Computed values

* Cs2O5S2 [P1, #1]: r²SCAN shear modulus (Hill average) 5.09 GPa, Young's modulus (Hill average) 13.74 GPa, highest zone-centre vibration of the computed cell 1124 cm⁻¹, Poisson's ratio (Hill average) 0.349, longitudinal speed of sound in a polycrystal 2.608 km/s, transverse speed of sound in a polycrystal 1.255 km/s
* SiV [P213, #198]: HSE density of states within about 0.2 eV of the Fermi level 0.297 states/eV per atom
* K2Pb2S3 [C2/m, #12]: WC volume 32.1 Å³ per atom
* O [C2/m, #12]: r²SCAN+D3(BJ) (remark: without LO-TO splitting) top optical phonon 1607 cm⁻¹
* ordered Sn0.25Si0.25Ge0.5 [P-4m2, #115], -2.25% (001) biaxial strain: DFT-LDA theoretical band gap 0.00 eV
* ordered In0.4Ga0.6P0.8As0.2 [R3m, #160]: GFN1-xTB (tight binding) (remark: without LO-TO splitting) top optical phonon 375 cm⁻¹
* ordered Cd0.25Hg0.25Zn0.5Se [P-42m, #111], strained +1.5% in shear between [110] and [001]: MACE-MPA-0 (machine-learned potential) energy relative to the unstrained cell 0.472 meV/atom, shear stress 0.374 GPa
* Co5NiTi [P4/mmm, #123]: r²SCAN (remark: doubtful) density 7.768 g/cm³, mean distance to the nearest neighbour 2.388 Å, lattice constant a 3.470 Å, lattice constant c 7.125 Å, mean distance from the Co site to its first shell of neighbours 2.515 Å
* Cs3InP2 [Ibam]: GGA-PBEsol elastic Debye temperature 144.6 K
* Ga2Mg6N [Fm-3m, #225]: HSE energy of formation -0.25 eV per atom
* CSi3 [P3m1, #156], under 15 GPa pressure: HISS theoretical band gap 0.00 eV
* CdO6PbY2 [R3, #146]: DFT-LDA mean electron mass 0.43 electron masses
* MgZn6Te7 [R3m]: GGA-PBEsol (remark: doubtful) mean electronic relative permittivity 8.531, mean lattice thermal conductivity at 300 K 11.74 W/(m K), lattice thermal conductivity across the c axis at 300 K 12.84 W/(m K), lattice thermal conductivity along the c axis at 300 K 9.561 W/(m K), mean lattice thermal conductivity at 300 K with a single isotope of each element 12.17 W/(m K), long-wavelength refractive index (mean over directions) 2.921
* AgAl5NbTi [P4/mmm, #123]: r²SCAN+rVV10 volume 16.1 Å³ per atom
* Al2Ga2In3Sb7 [R3m, #160]: PET-OMAD-S+D3(BJ) (machine-learned potential) elastic constant C44 20.53 GPa, Poisson's ratio (Hill average) 0.299, Vickers hardness (empirical estimate) 3.585 GPa, longitudinal speed of sound in a polycrystal 3.888 km/s, transverse speed of sound in a polycrystal 2.082 km/s, elastic Debye temperature 222.6 K
* O8V2W [Cm, #8]: MS-PBEl volume 13.8 Å³ per atom
* La2O6SrTi [R-3, #148], in the CaLa2TiO6 lattice: GW (G₀W₀@PBE) theoretical band gap 5.35 eV
* Ni3O8V2 [Cmce, #64]: r²SCAN+rVV10 net moment 0.46 μB per atom
* In2SbSe [P4/mmm]: TM density of states within about 0.2 eV of the Fermi level 0.311 states/eV per atom
* HfO4Sn [C2/c, #15], +1.5% biaxial strain in (100), no Poisson relaxation: DD-r²SCANH theoretical band gap 5.57 eV
* KNaTe [F-43m, #216]: AM05 shear modulus (Hill average) 4.34 GPa, Young's modulus (Hill average) 11.80 GPa, elastic constant C11 25.93 GPa, elastic constant C12 8.13 GPa, elastic constant C44 2.56 GPa
* InAlTe2 [Pnma]: HSE theoretical smallest direct gap 0.354 eV
* NiRhF6 [R-3]: PBEsol+SOC density of states within about 0.2 eV of the Fermi level 0.757 states/eV per atom, largest spin moment on one atom 1.688 μB, largest orbital moment on one atom, in size 0.140 μB
* ordered Ta0.5Nb0.5As0.5P0.5 [Cm, #8]: PET-MAD-S 1.6 (machine-learned potential) energy of formation -0.89 eV per atom